First-principles data

We ran rSCAN on a neutral vacancy on the tellurium sublattice (site 1 of 5) in Ga₇Te₁₀ (R32, rhombohedral) (34-site supercell, μ_Ga at the Ga-rich limit) (remark: doubtful: it includes the strain energy of another functional's geometry) and found that its defect formation energy is 2.3 eV.